Crystal  Space group  Functional  Result
intermetallic BaIr2Ga3  Cmcm  r2SCAN  mean Bader charge on barium atoms 1.22 e; mean Bader charge on iridium atoms -1.10 e; mean Bader charge on gallium atoms 0.33 e
Ag2S  P212121  r2SCAN  mean Bader charge on silver atoms 0.37 e; mean Bader charge on sulfur atoms -0.74 e
K2TlGaF6 (potassium thallium gallium fluoride)  R-3  r2SCAN  mean Bader charge on potassium atoms 0.90 e; mean Bader charge on thallium atoms 0.88 e; mean Bader charge on gallium atoms 2.18 e; mean Bader charge on fluorine atoms -0.81 e
intermetallic Sc3Rh2IrSn3  P-62m  r2SCAN  mean Bader charge on scandium atoms 1.59 e; mean Bader charge on rhodium atoms -1.55 e; mean Bader charge on iridium atoms -1.60 e; mean Bader charge on tin atoms -0.03 e
LaMg7Zn5  Imm2  r2SCAN  mean Bader charge on lanthanum atoms 1.03 e; mean Bader charge on zinc atoms -1.78 e
intermetallic ZrCoZnAl  F-43m  r2SCAN  mean Bader charge on zirconium atoms 1.33 e; mean Bader charge on cobalt atoms -1.43 e; mean Bader charge on zinc atoms -0.85 e; mean Bader charge on aluminum atoms 0.96 e
Ca2Cu3O5 (calcium copper oxide)  Cmmm  r2SCAN  mean Bader charge on calcium atoms 1.58 e; mean Bader charge on copper atoms 1.04 e; mean Bader charge on oxygen atoms -1.26 e
Ca3Rh6P5  Pmmn  r2SCAN  mean Bader charge on calcium atoms 1.39 e; mean Bader charge on rhodium atoms -0.32 e; mean Bader charge on phosphorus atoms -0.45 e
BaZn2(AsO4)2  P2_1/c  r2SCAN  mean Bader charge on barium atoms 1.71 e; mean Bader charge on zinc atoms 1.38 e; mean Bader charge on arsenic atoms 2.83 e; mean Bader charge on oxygen atoms -1.27 e
Ca3SiO4Cl2  P2_1/c  r2SCAN  mean Bader charge on calcium atoms 1.63 e; mean Bader charge on silicon atoms 3.30 e; mean Bader charge on oxygen atoms -1.63 e; mean Bader charge on chlorine atoms -0.83 e
Cs2Ba2US6  C2/m  r2SCAN+rVV10  mean Bader charge on cesium atoms 0.81 e; mean Bader charge on barium atoms 1.47 e; mean Bader charge on uranium atoms 2.21 e; mean Bader charge on sulfur atoms -1.13 e
LaNi2SnN (lanthanum nickel tin nitride)  Cmcm  r2SCAN  mean Bader charge on lanthanum atoms 1.69 e; mean Bader charge on nickel atoms -0.09 e; mean Bader charge on tin atoms -0.02 e; mean Bader charge on nitrogen atoms -1.50 e
intermetallic Ta6W5Cr  Immm  r2SCAN  mean Bader charge on tantalum atoms 0.65 e; mean Bader charge on tungsten atoms -0.80 e; mean Bader charge on chromium atoms 0.07 e
intermetallic Y2Rh3Al5  Cmc2_1  r2SCAN  mean Bader charge on yttrium atoms 1.63 e; mean Bader charge on rhodium atoms -3.21 e; mean Bader charge on aluminum atoms 1.27 e
GdCuSnSe3 (gadolinium copper tin selenide)  Cmcm  r2SCAN  mean Bader charge on gadolinium atoms 1.81 e; mean Bader charge on copper atoms 0.28 e; mean Bader charge on tin atoms 1.04 e; mean Bader charge on selenium atoms -1.04 e
TlUCl5 (thallium uranium chloride)  C2/c  r2SCAN+U  mean Bader charge on thallium atoms 0.82 e; mean Bader charge on uranium atoms 2.43 e; mean Bader charge on chlorine atoms -0.65 e